Q: What does DFT-r2SCAN give for InB2 (P6/mmm)?
A: The bulk modulus is 122 GPa.

Task: estimate the DFT-HSE06 result for In2Ru (P4/mmm).
Answer: bulk modulus 119 GPa

Q: What does MACE-MPA-0 (machine-learned potential) give for Ni12Pd3Fe (P4/mmm)?
A: The bulk modulus is 197 GPa.

Q: What does PET-OMAD-S (machine-learned potential) give for Mo5Ti3 (Imm2)?
A: The bulk modulus is 183 GPa.

Task: estimate the PET-OMat-S (machine-learned potential) result for Bi4In2CuAg (P3m1).
Answer: bulk modulus 44 GPa

Task: estimate the DFT-r2SCAN result for B2AsP (P-4m2).
Answer: bulk modulus 156 GPa

Task: estimate the PET-OMAD-S (machine-learned potential) result for Pt4In3Sn (I4/mmm) (remark: doubtful: this method may have relaxed the cell to another structure than the given one).
Answer: bulk modulus 144 GPa

Task: estimate the DFT-PBEsol result for Ti2Al7 (Fmmm).
Answer: bulk modulus 104 GPa

Q: What does MACE-MPA-0+D3(BJ) (machine-learned potential) give for Cd2Pb2S3Se (R3m)?
A: The bulk modulus is 65 GPa.

Q: What does PET-OMat-S (machine-learned potential) give for LiMgLa2Ru2Si4 (C222)?
A: The bulk modulus is 95 GPa.

Q: What does PET-OMat-S (machine-learned potential) give for ZrBi3AuNa2S8 (C2/m)?
A: The bulk modulus is 30 GPa.

Task: estimate the DFT-PBEsol result for In3Rh2Fe (P4/mmm) (remark: not the ground state).
Answer: bulk modulus 139 GPa

Task: estimate the SevenNet-l3i5 (machine-learned potential) result for CrCdInBr6 (P312).
Answer: bulk modulus 15 GPa

Task: estimate the DFT-PBEsol result for MnVZr2Ge2 (P-4m2) (remark: doubtful).
Answer: bulk modulus 149 GPa

Q: What does DFT-r2SCAN give for FeTa6Sb2 (P-62m)?
A: The bulk modulus is 195 GPa.

Q: What does DFT-PBEsol give for CdLi2Si (Fm-3m)?
A: The bulk modulus is 49 GPa.

Task: estimate the PET-MAD-S 1.6 (machine-learned potential) result for SnIrTe4 (C2).
Answer: bulk modulus 38 GPa

Q: What does DFT-r2SCAN give for CdSbS2Cl (C2/m)?
A: The bulk modulus is 33 GPa.

Q: What does PET-OMat-S (machine-learned potential) give for SnAuScS3 (Cmcm)?
A: The bulk modulus is 46 GPa.

Q: What does DFT-HSE06 give for Ni2CaGeSi (P4/nmm) (on the lattice of CaPt2GeSi)?
A: The bulk modulus is 28 GPa.

Task: estimate the SevenNet-l3i5 (machine-learned potential) result for Zn4SeSTe2 (I-4).
Answer: bulk modulus 53 GPa

Task: estimate the DFT-PBEsol result for V5Ru3 (P4/mmm).
Answer: bulk modulus 261 GPa

Task: estimate the DFT-r2SCAN result for Mg2SnTe3 (P-3m1).
Answer: bulk modulus 48 GPa

Task: estimate the PET-OMat-S (machine-learned potential) result for Co4Rh (I4/m).
Answer: bulk modulus 142 GPa

Q: What does SevenNet-0 (machine-learned potential) give for Bi4Sc5S (I4/mmm)?
A: The bulk modulus is 58 GPa.

Q: What does PET-OMAD-S (machine-learned potential) give for AlCdMg6 (P4/mmm)?
A: The bulk modulus is 44 GPa.

Q: What does DFT-r2SCAN give for RuSi2 (P4/mmm)?
A: The bulk modulus is 190 GPa.

Task: estimate the PET-OMat-S (machine-learned potential) result for PdCo2Mn (P3m1).
Answer: bulk modulus 102 GPa

Task: estimate the rev-vdW-DF2 result for AsOF (P2_1) (started as P1).
Answer: bulk modulus 15 GPa

Task: estimate the HSEsol result for RuBaO3 (P2_1/m) (on the lattice of SrRuO3).
Answer: bulk modulus 217 GPa

Task: estimate the DFT-PBEsol result for Sc3CuO (P4/mbm).
Answer: bulk modulus 113 GPa

Task: estimate the MACE-MPA-0 (machine-learned potential) result for CdSc2 (I4/mmm).
Answer: bulk modulus 50 GPa